First-principles data

According to DFT (r2SCAN), orthorhombic Ag3PtY2 (#25) has an EFG tensor eigenvalue V_zz for Pt of 22.9 ×10²¹ V/m² and an asymmetry parameter of the electric field gradient at Pt of 0.57.
According to r²SCAN with HSE06 band edges, Nb on Hf's site in Hf3O3N2 (Cm) (site 2a at 0.73 0 0.88) (remark: further charges may be stable) has a trap level E_t − E_v (1+/0) of 3.34 eV, a donor ionization energy (1+/0) of 1.20 eV, an acceptor ionization energy (0/1-) of 3.54 eV, a trap depth E_c − E_t (0/1-) of 1.01 eV, a trap level E_t − E_v (1-/3-) of 4.08 eV and a trap depth E_c − E_t (1-/3-) of 0.47 eV.
At the r²SCAN+rVV10 with HSE06 band edges level, a bilayer with BiClTe on top of GaS shows a conduction band discontinuity ΔE_c (positive if higher in BiClTe) of -1.015 eV.
According to DFT (r2SCAN), tetragonal As2IrNiSr (#119) has an EFG tensor eigenvalue V_zz for Ir of 3.21 ×10²¹ V/m², an asymmetry parameter of the electric field gradient at Ir of 0.00, an absolute value of eQV_zz/h at the iridium nucleus of 63.3 MHz and a frequency of the uppermost Ir NQR line of 31.6 MHz.
At the r²SCAN+U+rVV10 level, monoclinic AsF2Mn (#11) shows an a-axis hole mass m_h,a of 0.34 m_e and a b-axis hole mass m_h,b of 2.9 m_e.
According to DFT (r2SCAN), 197Au Mössbauer spectroscopy of orthorhombic Au2Mg5Pt (#55) has a QS(Au) of 0.84 mm/s, an EFG tensor eigenvalue V_zz for Au of 7.49 ×10²¹ V/m² and an asymmetry parameter of the electric field gradient at Au of 0.61.
According to HSE06+SOC, monoclinic AsS2 (#4) has a Seebeck coefficient at zero doping and T = 900 K of -376 μV/K.
At the r²SCAN with HSE06 band edges level, F on O's site in Ba2BiO4 (P1) (site 1a at 0.63 0.63 0.18) (remark: further charges may be stable) shows a trap depth E_c − E_t (1+/1-) of 0.07 eV.